compound, symmetry, system, theory, remark, result
rutile SnO2, P42/mnm, "N on O's site next to Zn on Sn's site, charge 0, spin 1/2, about C1 symmetry, nucleus: Sn with 5 O at 2.03 to 2.08 Å and 1 N at 2.17 Å, 2.17 Å from the atom with the most spin", r2SCAN on HSE06 geometries, the isotropic part lacks core polarization, a_iso(¹¹⁹Sn) 294 MHz; axial component b of the tin-119 hyperfine tensor (A∥ = A_iso + 2b) 7.67 MHz
monoclinic HfO2, #14, "niobium–yttrium complex (Nb_Hf–Y_Hf), in its lowest form at each charge", HSEsol, the supercell may bias an open shell's anisotropy; not checked against measurements, "dE_f/dε_∥ ((001) biaxial strain, tension positive, charge state -1, EF = E_VBM) -115 meV/%; rate of change of formation energy with axial tensile strain, stress applied along [100] only, charge -1, electron chemical potential at the valence band maximum -82 meV/%"